Calculated properties

Compound & Space group & Case & Functional & Result \\
\hline
UB2 & P6/mmm & Nb substituting for U, 1 in 12 & r2SCAN+SOC & ΔE_sub 0.3 eV \\
AgSeO3 & - & neutral Se-on-Ag antisite in a sheet, 20-atom cell, from the pure elements & DFT-PBEsol & energy of formation -2.1 eV \\
B2 RuAl & Pm-3m & Re substituting for Ru, 1 in 16 & DFT-PBEsol & electronic DOS in a window of about ±0.4 eV centered on the Fermi energy 0.724 states/eV per atom \\
rhombohedral ZnCu2O4 & R3m & neutral vacant O site (site 1 of 4), 28-atom cell & DFT-r2SCAN & electronic DOS in a window of about ±0.4 eV centered on the Fermi energy 0.578 states/eV per atom \\
trigonal niobium(II) sulfide & P-3m1 & Pd substitutional on Nb, 1 in 18 & rev-vdW-DF2 & electronic DOS in a window of about ±0.4 eV centered on the Fermi energy 0.573 states/eV per atom \\
monoclinic Ba3NF3 & P21/m & (010) facet, 4.0 Å film & DFT-r2SCAN & ionization potential (IP) 2.3 eV \\
tetragonal HgAg2O4 & I41/a & neutral vacant Ag site, 28-atom cell & DFT-r2SCAN & average displacement of first-nearest-neighbor atoms away from the defect site 0.143 Å; maximum host-atom displacement 0.235 Å \\
orthorhombic PdZnAu5W & Fmm2 & - & DFT-r2SCAN & calculated energy gap 0.0 eV \\